Calculated properties

MnSe (I-4m2)
functional: PBEsol+DMFT
largest lasting magnetic moment of any d shell in the paramagnetic regime: 4.814 μ_B
largest instantaneous d-shell magnetic moment: 4.832 μ_B

Sr4N2Se (Cmcm), in the Ca4N2Se lattice
functional: hybrid DFT (HSE06)
calculated direct gap Eg,dir: 1.550 eV

Hf3ZrSn2C2 (P3m1)
functional: MACE-MPA-0 (machine-learned potential)
E_f: -0.8 eV per atom

ZnPb3Sn2Te6 (C2/m)
functional: DFT (r2SCAN)
calculated direct gap Eg,dir: 0.575 eV

Ti3Ge (Pm-3n)
functional: DFT-PBEsol
lowest ω_opt(Γ) (< 0 if imaginary): 135.8 cm^-1

tetragonal Heusler Rh2FeSb
functional: DFT-PBEsol
E_f: -0.2 eV per atom

Sc2RuCo (Fm-3m)
functional: DFT (r2SCAN)
a-axis lattice constant: 6.298 Å
mass density: 6.644 g/cc
nearest-neighbor distance averaged over all atoms: 2.727 Å

PbLa2SnO6 (R3)
functional: DFT-PBEsol
calculated direct gap Eg,dir: 2.750 eV

TaNi2Cu (Pmmm)
functional: hybrid DFT (HSE06)
polycrystalline transverse sound velocity: 2.094 km/s
Debye temperature ΘD from the average sound velocity: 302.3 K

NbAu (Pmma)
functional: r2SCAN+rVV10
E_f: -0.1 eV per atom

ScZrSi2Bi2 (P4mm)
functional: DFT-PBEsol
remark: without LO-TO splitting
highest optical phonon frequency at Γ: 310 cm^-1

FeRh2In (Fm-3m)
functional: DFT-PBEsol
volume: 15 A^3/atom

Ga4Te3Se (P3m1)
functional: DFT (LDA)
volume: 27 A^3/atom

W2CSi (Imm2)
functional: vdW-DF2
electronic DOS in a window of about ±0.2 eV centered on the Fermi energy: 0.250 states/eV per atom
mean Fermi velocity ⟨vF⟩: 4.200 10⁵ m/s

Ca2CdSO6 (R-3)
functional: DFT (r2SCAN)
calculated energy gap: 2.7 eV

IrPt (Pm-3m)
functional: DFT (r2SCAN)
volume: 15 A^3/atom